- Hf6Zn4InPb [I4/mmm, No. 139], biaxial ε∥ = +3%, (001) plane: DFT-r2SCAN volume 19.6 Å³/atom
- PbZn4S5 [I-4m2, No. 119]: DFT-HSE06 calculated band gap 1.89 eV
- Sc3Pd2Cu [P-3m1, No. 164]: DFT-HSE06 volume 17.8 Å³/atom
- ordered In0.25Al0.75P [Amm2, No. 38]: evGW@r2SCAN calculated smallest direct gap 2.411 eV